Simulation summary

Formula & System & Method & Remark & Segregation energy from the film's middle (negative if favorable) [eV per Y] \\
\hline
free-standing (1̄11) slab of monoclinic (P21/c) ZrO₂ with 6 cation layers & with 2 H2O taken up on each face, doped with 2 Y for Zr and 1 O vacancy per 44 Å² cell, dopants in the second cation layer & r²SCAN on r²SCAN+rVV10 geometries & the same calculation in r2SCAN+rVV10 missed its lab check & -0.208 \\
free-standing (001) slab of polar orthorhombic (Pca21) Hf₀.₅Zr₀.₅O₂ with 6 cation layers & polar axis c, Hf and Zr in alternate planes, 1×2 cell, with 2 × (OH⁻ added on the positive face and H⁺ added on the negative face), doped with 1 Y for Hf and 1 interstitial H per 53 Å² cell, dopants in the outermost cation layer at the polarization's negative face & PBEsol on r²SCAN+rVV10 geometries & the same calculation in r2SCAN+rVV10 missed its lab check & -1.453 \\